First-principles data

formula & space group & system & theory & remark & result \\
\hline
elementary step Al(C2H5)3* → Al(C2H5)2* + C2H5* on RhAl(110) (Al/Rh termination) precovered with 4.0 C2H5 per nm² & - & simulation cell of 1.01 nm² in the surface plane & harmonic transition-state theory on r²SCAN+rVV10//rev-vdW-DF2 & the same calculation in rev-vdW-DF2 missed its lab check on clean surfaces' barriers; the barrier may be too high, as the path starts above the reactants' lowest state; the layer rearranges into a higher form than its reference, and a lower one may exist; the saddle is mainly another motion than the bond's breaking; may be too fast, as any rise to the separated fragments isn't counted & common logarithm of the reaction probability per surface collision from the gas phase at 300 °C, layer blocking not included -1.9 \\
(0001) face of wurtzite-structure ZnO after hydroxylation, carrying 5.6 OH bridges per nm² & - & C atom (in C7H19N2Sn; bonded to 3 H and N; one of 4 alike) of the adsorbed product of the step O-H* + Sn(iPr)(NMe2)3 → O-Sn(iPr)(NMe2)2* + HNMe2, coverage = 0.92/nm2 & HSE06 ΔSCF on r²SCAN+rVV10 geometries & not checked against measurements; the slab has an unscreened polarization field; the product may have lower forms & core-level C 1s binding-energy shift (relative to C bonded to 3 H and N in gaseous Sn(iPr)(NMe2)3) -1.90 eV \\
monoclinic HfO2 & No. 14 & titanium–sulfur defect pair (TiHf–SO), charge +1, spin 1/2, on the O site with 3 Hf at a mean 2.08 Å, about C1 symmetry, nucleus: O with 3 Hf at 2.07 to 2.13 Å, 3.05 Å from the atom with the most spin & hybrid DFT (HSE06) & this charge is never the stable one & principal component of A(¹⁷O) with the smallest absolute value -2.45 MHz; ¹⁷O principal hyperfine coupling constant (middle by magnitude) -2.49 MHz; largest-magnitude principal value of the ¹⁷O hyperfine tensor -14.2 MHz; core contribution to the ¹⁷O Fermi contact term 3.06 MHz \\
reaction Ir(EtCp)(chd)* → Ir(EtCp)* + chd* on Ir(211) precovered with 1.6 (EtCp) per nm² & - & 1.82 nm² cell, chd: 1,3-cyclohexadiene & harmonic transition-state theory on RPBE//rev-vdW-DF2 & an adsorbate's ring lies on the surface, and has nearly left its metal; may be too fast, as any rise to the separated fragments isn't counted; the reactant is unbound in this method, so this means little & log₁₀ of the forward rate constant kf (s⁻¹) at 200 °C 10.4; log₁₀ of the forward rate constant kf (s⁻¹) at 300 °C 11.1; log₁₀ of the forward rate constant kf (s⁻¹) at 400 °C 11.5 \\
Cr(001)/P4mm-BaTiO3(001)/Cr(001) junction in short circuit & - & TiO2-terminated film of 17 cation planes, bcc Cr electrodes coherently strained to the film, sharp interfaces, monodomain & self-consistent HSE06 on r²SCAN+rVV10 geometries & the same calculation in HSE06 missed its lab check; sensitive to spin; carriers spilled into the film in r2SCAN+rVV10, so barriers and fields reflect a pinned band edge, not the interface; a hybrid is unreliable in the metal & Schottky barrier for electrons ΦBn (P away from the contact) 0.88 eV; electron barrier height for polarization directed toward the interface 0.12 eV; p-type SBH (polarization away from the interface) 2.44 eV; p-type Schottky barrier with polarisation pointing towards the interface 3.20 eV \\
the aqueous cleavage of the Hf-O bond of Hf(OH)F2-OHf(OH)3 (a cluster model of HfO2) by HF & - & 3 further explicit waters, etchant at 1 mol/L, a path on which the metal first binds the new group & ωB97M-V/C-PCM//B3LYP-D4 & this method missed its lab check; the metal has fewer neighbors than in many solids, so may react far more easily than its film; the metal may hold too few waters; ωB97M-V's barriers on metals are below measured ones; forms with a further bridge, which can be much lower, were left out & Δ‡G at 25 °C (greatest increase from the reactants or any preceding local minimum) 73.9 kJ/mol; log10 k (Eyring, per bond, k in s⁻¹, 25 °C, 1 M etchant) -0.1 \\
the reaction Rh(hfac)(CO)2(g) + AlH3(N(CH3)3)(g) → Rh(s) + AlH2(hfac)(g) + N(CH3)3(g) + 2 CO(g) + 1/2 H2(g) & - & hfac: hexafluoroacetylacetonate & CCSD(T) with measured sublimation enthalpies & - & ΔH_298K for the reaction -0.50 eV \\
a single In adatom on monolayer 1T-PtSe2 & - & - & transition-state theory on rev-vdW-DF2 with r²SCAN+rVV10's prefactor & the same calculation in r2SCAN+rVV10 missed its lab check on barriers & adatom hop rate per path along the easy diffusion direction at 25 °C 9.9e+09 s⁻¹; adatom hop rate per path along the easy diffusion direction at 100 °C 2.7e+10 s⁻¹ \\
bond scission of adsorbed CH3N(C)CHCH(O)N(CH2)CH3 that gives CH3N(C)CHCH(O)N(CH)CH3* and H* on cobalt (0001) & - & - & rev-vdW-DF2 & not checked against measurements & reaction energy with each species adsorbed separately -0.07 eV \\
(111) face of bare platinum & - & ordered monolayer of the phosphonic acid C11H23O3P (R-PO(OH)2 → RPO3H* + ½ H2, R = undec-10-enyl) & rev-vdW-DF2 & not checked against measurements; a small difference, which magnifies errors; at one density or more, includes a rearrangement of the surface & grafting energy per additional molecule between grafting densities of 4.28 and 5.00 nm⁻² (negative = favourable) -1.6 eV \\
C & No. 227 & 30° Shockley partial dislocation with an B interstitial, Burgers vector 1/6⟨112⟩, line along ⟨110⟩, glide plane (111), core structure: glide set, with its core atoms paired along the line, one defect per 10.1 Å of line & DFT (r2SCAN) & not checked against measurements & +1/0 charge-state transition energy at the dislocation core, referenced to the bulk valence band edge 1.23 eV; 0/-1 charge-state transition energy at the dislocation core, referenced to the bulk valence band edge 2.40 eV; -1/-2 charge-state transition energy at the dislocation core, referenced to the bulk valence band edge 2.88 eV; Fermi level above the bulk VBM at which the defect in the bulk changes between charge states +1 and 0 0.69 eV; Fermi level above the bulk VBM at which the defect in the bulk changes between charge states 0 and -1 1.94 eV \\
wurtzite GaN & No. 186 & iron–beryllium defect pair (FeGa–BeGa), charge 0, spin 3, about C1 symmetry, nucleus: Ga with 4 N at 1.93 to 1.95 Å, 5.52 Å from the atom with the most spin & r²SCAN on HSE06 geometries & a state with opposed spins is lower; not HSE06's ground state & ⁶⁹Ga quadrupolar coupling constant CQ 13.6 MHz; net unpaired spin inside the atomic Voronoi polyhedron -0.007 electrons \\
the aqueous cleavage of the Ge-Si bond of GeH2(SiH3)-SiH3 (a cluster model of SiGe) by HF & - & no further explicit waters, etchant at 1 mol/L, direct path with no adduct & PBE0-D3(BJ)/SMD//B3LYP-D4 & this method missed its lab check; the change with temperature is unreliable; ωB97M-V's barriers for Ge and SiGe are far above those from measured etch rates & log10 k (Eyring, per bond, k in s⁻¹, 80 °C, 1 M etchant) -17.2 \\
perovskite CaTiO3 with 1 Zn for Ca in 8 formula units & - & stress-free, space group Pm & r²SCAN+rVV10 & not checked against measurements & calculated energy band gap 2.9 eV \\
N vacancy with 2 H atoms added near the interface between Al2SiO5 and GaN(0001) & - & 1.5 Å deep in GaN, interface 1, Ga-face (0001) GaN/Al2SiO5 & HISS & one site in one model; a metastable level in HSE06; the passivant doesn't stay bonded at the defect; the defect moves or rebonds away from this site; includes a wider rearrangement of the stack; an unsure charge correction; the same calculation in HSE06 missed its lab check & Fermi level position above the GaN VBM where the stable charge state changes between +5 and +4 2.39 eV \\
a Si vacancy near the interface of Si2N2O on Si(001) & - & 2.1 Å into the Si from interface 2, at a site bonded to 4 Si & hybrid DFT (HSE06) & one site in one model; shallow levels aren't counted & equilibrium trap charge state with EF at Ev of Si 1 e; stable charge state at the Si CBM 0.00 e \\